First-principles data

## CsRbCl2 [P-3m1]
MACE-MPA-0 (machine-learned potential) results
cell volume per atom: 40 Å3/atom